InGaZnO$_{4}$ in a low-density amorphous state at 5.53 g/cm³, O atom (of a hydroxyl; neighbours In at 2.10 Å (which has 5 O), In at 2.10 Å (6 O); H at 0.990 Å; 0.99 Å from the defect) at interstitial H (charge +1; as a hydroxyl; nearest metals Ga at 2.5 Å, In at 2.7 Å, In at 2.7 Å, In at 2.8 Å and Zn at 3.1 Å), smeared by 1 eV, energy axis anchored to the peak position measured for ZnO; r²SCAN with a full core hole (remark: such values missed their lab check; a learned potential made the glass); oxygen K-edge XAS onset (0.25 Mb cross-section threshold) 533.06 eV; spectral centroid E$_{c}$ of the oxygen K-edge absorption in the range 528 to 548 eV 539.49 eV; O K-edge XAS peak position (1st of 2 peaks) 534.3 eV; O K-edge XAS peak position (peak 2 of 2) 539.1 eV
amorphous oxide of In and Ga in the atomic ratio 1:1, In atom (neighbours O at 2.11, 2.12, 2.14, 2.15 and 2.28 Å; nearest metal Ga at 3.15 Å; 4.41 Å from the defect) at an O vacancy (charge +1; the missing O was bonded to 1 In and 2 Ga; nearest metals Ga at 1.9 Å, Ga at 2.0 Å, In at 2.5 Å, In at 2.9 Å and Ga at 3.2 Å); HSE06 on r²SCAN geometries (remark: not checked against measurements; a learned potential made the glass; it may ionize in a larger cell; this method's Ga and In couplings were 30 to 70% too small in two measured radicals; the isotropic part lacks core polarization; this form is never the stable one in HSE06); A$_{iso}$(¹¹⁵In) 125 MHz; ¹¹⁵In hyperfine coupling tensor principal component (smallest in magnitude) 122 MHz; intermediate-magnitude principal value of the ¹¹⁵In hyperfine tensor 123 MHz; largest-magnitude eigenvalue of the In-115 hyperfine matrix 132 MHz
amorphous In-Ga-Zn oxide (In:Ga:Zn = 4:2:3), O atom (of a hydroxyl; neighbours Ga at 1.97 Å (which has 4 O), Zn at 1.97 Å (4 O), In at 2.33 Å (6 O); H at 0.977 Å; 0.98 Å from the defect) at interstitial H (charge -1; as a hydroxyl; nearest metals Ga at 2.4 Å, Zn at 2.5 Å, Ga at 2.8 Å, Ga at 2.9 Å and In at 3.0 Å); LAK on r²SCAN geometries (remark: such values missed their lab check; a learned potential made the glass; it may ionize in a larger cell; metals trap two of the electrons, and in HSE06 such forms are almost never as stable as charge +1; includes a lasting rearrangement of the glass); ¹⁷O quadrupolar coupling constant C_Q -6.38 MHz; EFG asymmetry parameter η 0.53
RuAl in Pm-3m, step along [1-11] on the (110) surface, unreconstructed, one layer high, from the vicinal (5 4 -1) surface with terraces 10.9 Å wide; PBEsol (remark: such dipoles came out smaller than the few measured ones); step dipole per period along the edge (positive values lower the work function) 0.089 D
one Fe atom on suspended single-layer 1H-WS$_{2}$ with a pair of neighbouring V_S in the upper face; HSE06+rVV10 on r²SCAN+rVV10 geometries (remark: the same calculation in r2SCAN+rVV10 missed its lab check); binding energy at the most stable site, relative to the free atom (positive = bound) 3.07 eV; saddle-point energy for passing through, measured from the free-atom limit 0.95 eV; ΔE$_{min}$ (ref. adatom on pristine sheet) -2.45 eV; transition-state energy for passing through the sheet, relative to an adatom on the pristine sheet 1.58 eV
bare TiN(100), reaction Mo(NtBu)2(NMe2)2 → Mo(NtBu)2(NMe2)* + NMe2* (Mo(NtBu)2(NMe2)2 = bis(tert-butylimido)bis(dimethylamido)molybdenum) at a full inhibitor layer of butanethiol (bound by BuSH → C4H9S* + ½ H2; 5.6 per nm²), 1.78 nm² cell; r²SCAN+rVV10 (remark: not checked against measurements; a surface atom is drawn up, over an unknown barrier; from a constrained structure, not a true saddle; its electronic state is in doubt; the reference layer relaxed to a lower form); saddle-point energy relative to the isolated reactants 5.29 eV; activation energy from the adsorbed state 5.87 eV; transition-state energy difference between the inhibited and uninhibited surfaces (inhibited − uninhibited, each at its best site) 8.31 eV
AgTi$_{2}$ in I4/mmm, r²SCAN geometry; LAK + Boltzmann transport with a constant relaxation time (remark: the same calculation in r2SCAN missed its lab check on Hall coefficients for a constant mean free path); weak-field ordinary Hall coefficient at 295 K with the magnetic field along the a axis 2.41 ×10⁻¹⁰ m³/C; initial slope dρ_H/dB of the ordinary Hall resistivity at 295 K for B ∥ c (negative if electron-like) 2.07 ×10⁻¹⁰ m³/C; direction-averaged ordinary low-field Hall coefficient R$_{H}$ at 295 K (negative for electrons) 2.29 ×10⁻¹⁰ m³/C
NiLuSi$_{2}$ in Cmcm, relaxed using the r2SCAN functional, a the shortest axis and b the longest; r²SCAN + Boltzmann transport with a constant mean free path (remark: this method missed its lab check; a component's sign depends on the scattering that is assumed); weak-field ordinary Hall coefficient at 295 K with the magnetic field along the a axis 3.58 ×10⁻¹⁰ m³/C; ordinary low-field Hall coefficient R$_{H}$ for B ∥ b at 295 K (negative for electrons) 1.02 ×10⁻¹⁰ m³/C; initial slope dρ_H/dB of the ordinary Hall resistivity at 295 K for B ∥ c (negative if electron-like) 0.671 ×10⁻¹⁰ m³/C; direction-averaged ordinary low-field Hall coefficient R$_{H}$ at 295 K (negative for electrons) 1.76 ×10⁻¹⁰ m³/C